First-principles data

SG4 predicts that a neutral Ru vacancy (next to 4 Al, 1 Ta and 3 Ti) in TiTa2Ru6Al3 (space group P-3m1) (36-atom cell, from the pure elements) (remark: doubtful: it includes the strain energy of another functional's geometry) has a defect formation enthalpy ΔH_f of 2.9 eV.
PET-OMAD-S (machine-learned potential) gives W_{Ta}× in orthorhombic WNb2TaSe8 (space group Pmm2) (vs. pure elements, 48 atoms/cell) (remark: doubtful: it includes the strain energy of another functional's geometry) a defect formation enthalpy ΔH_f of 0.8 eV.
DFT-r2SCAN gives Va_{Co}× (next to 11 Co and 1 Pt) in tetragonal PtCo8 (space group I4/mmm) (supercell size: 27 atoms, chemical potential limit: Pt-rich) a defect formation enthalpy ΔH_f of 1.7 eV.
DFT-HSE06 predicts that Va_{H}× (next to 6 H and 3 Lu) in hexagonal lutetium trihydride (supercell size: 24 atoms, chemical potential limit: H-rich) (remark: doubtful: it includes the strain energy of another functional's geometry) has a defect formation enthalpy ΔH_f of 1.0 eV.
DFT-PBEsol gives Va_{Cr}× (3-fold site) in tetragonal Cr5B2Ge (space group I4/mcm) (vs. pure elements, 32 atoms/cell) a defect formation enthalpy ΔH_f of 1.5 eV.
DFT-PBEsol predicts that a neutral Se vacancy (site 2 of 2) in Sc4SiSe3 (space group I4/mmm) (32-atom cell, from the pure elements) has a defect formation enthalpy ΔH_f of 4.0 eV.
PET-OMAD-S (machine-learned potential) predicts that a neutral Li-on-Bi antisite in LiSn2BiSe4 (space group P2/m) (32-atom cell, from the pure elements) has a defect formation enthalpy ΔH_f of -1.2 eV.
vdW-DF-cx predicts that a neutral S vacancy in MnS2O6F2 (space group P-3) (33-atom cell, from the pure elements) (remark: doubtful: it includes the strain energy of another functional's geometry) has a defect formation enthalpy ΔH_f of 8.3 eV.
r2SCAN+rVV10 gives a neutral Zn vacancy (site 5 of 5) in Zn8S4Se3Te (space group Pmm2) (32-atom cell, from the pure elements) (remark: doubtful: it includes the strain energy of another functional's geometry) a defect formation enthalpy ΔH_f of 3.9 eV.
DFT-HSE06 gives Cu_{Te}× in orthorhombic CuLaCaSe2Te (space group Cmcm) (vs. pure elements, 36 atoms/cell) (remark: doubtful: it includes the strain energy of another functional's geometry) a defect formation enthalpy ΔH_f of 4.3 eV.
r2SCAN+rVV10 gives Va_{Co}× (next to 4 Ni and 8 Pt) in tetragonal NiPt4Co3 (space group I4/mmm) (vs. pure elements, 32 atoms/cell) a defect formation enthalpy ΔH_f of 1.2 eV.
r2SCAN+SOC gives C_{i}× in tetragonal HfNiP2 (space group P4/nmm) (vs. pure elements, 32 atoms/cell) a defect formation enthalpy ΔH_f of 3.5 eV.
DFT-r2SCAN gives Va_{Si}× (site 1 of 3) in hexagonal Ni12Pt2Si7 (space group P-6) (vs. pure elements, 42 atoms/cell) a defect formation enthalpy ΔH_f of 2.9 eV.
TM gives Va_{Al}× (next to 4 Sb) in trigonal Al3InP2Sb2 (space group P3m1) (vs. pure elements, 32 atoms/cell) (remark: doubtful) a defect formation enthalpy ΔH_f of 1.7 eV.
r2SCAN+D3(BJ) gives Va_{Pt}× in trigonal Pt2Ta2ZrSe10 (space group P-3m1) (vs. pure elements, 45 atoms/cell) a defect formation enthalpy ΔH_f of 3.5 eV.
DFT-PBEsol predicts that a neutral Hg vacancy (next to 4 Se) in HgZn3S2Se2 (space group P3m1) (48-atom cell, from the pure elements) has a defect formation enthalpy ΔH_f of 1.2 eV.